Crystal & Space group & System & Method & Result \\
\hline
RhCo$_3$Ag$_3$Cu & P-4m2 & -1.5% biaxial strain in the (110) plane & PBEsol+DMFT & largest lasting moment of a d shell in the paramagnet 1.670 μB; largest instantaneous moment of a d shell 1.878 μB \\
Mn2NiIn3 & P4/mmm & - & MACE-MPA-0 (machine-learned potential) & bulk modulus 80 GPa \\